First-principles data

Calculations on Zn6Au3CdRh2 (I4mm, no. 107) with HSE06 yield a calculated bandgap energy of 0.00 eV.